First-principles data

| formula | case | method | remark | result |
|---|---|---|---|---|
| amorphous HfO₂ with 6.7×10¹⁴ OH/cm² | reaction O-H* + Hf(NMe2)4 → O-Hf(NMe2)3* + HNMe2 (Hf(NMe2)4 = tetrakis(dimethylamido)hafnium) at a full inhibitor layer of pinacolborane (bound by HBpin + H* → BC6H12O2* + H2; 3.3 per nm²), less one molecule per cell,, 1.19 nm² periodic slab model | optB88-vdW//r2SCAN+rVV10 | not checked against measurements; a surface atom is drawn up, over an unknown barrier; an unconfirmed saddle; one patch of a glass that a learned potential made | ETS relative to the separated reactants 1.50 eV; ETS − EIS, with the adsorbed state as initial state (IS) 2.80 eV; shift of the transition-state energy by the inhibitor, inhibited less uninhibited surface, each at its best site 3.51 eV |
| TiN(100) (clean surface) | reaction RuCpEt(CO)2 → Ru(C5H5)Et(CO)* + CO* (RuCpEt(CO)2 = dicarbonyl(cyclopentadienyl)(ethyl)ruthenium) at a full inhibitor layer of acetylacetone (enol) (bound by Hacac → C5H7O2* + ½ H2; 3.4 per nm²), 1.78 nm² surface unit cell, gas-phase pressure of 10 Pa | transition-state theory on rev-vdW-DF2//r2SCAN+rVV10 | not checked against measurements; from a constrained structure, not a true saddle; with estimated vibrations | log10 of the reaction probability per surface collision at 250 °C -43.6 |